First-principles data

When a defect pair of substitutional In on the Ga site and substitutional Mg on the Ga site (In(Ga)–Mg(Ga)) in gallium mononitride (charge 0, spin 1/2, about C1 symmetry, nucleus: Mg with 4 N at 2.03 to 2.05 Å, part of the defect, 2.05 Å from the atom with the most spin) is calculated with r²SCAN on HSE06 geometries (remark: may not be the lowest state of this charge; the cell is far too small for this state; sensitive to the k-mesh), the quadrupole coupling eQVzz/h of ²⁵Mg is 2.32 MHz and the net spin on the atom (in its Voronoi cell) is 0.001 electrons.
When Ge on In's site next to Mg on In's site in bixbyite In2O3 in Ia-3 (charge +1, spin 1/2, on the In site with 6 O at a mean 2.18 Å and the In site with 6 O at a mean 2.19 Å, about C1 symmetry, nucleus: Mg with 6 O at 2.09 to 2.28 Å, part of the defect, 2.12 Å from the atom with the most spin) is calculated with PBEsol on HSE06 geometries (remark: a lower, rearranged state exists), the quadrupole coupling eQVzz/h of ²⁵Mg is 5.75 MHz and the net spin on the atom (in its Voronoi cell) is -0.005 electrons.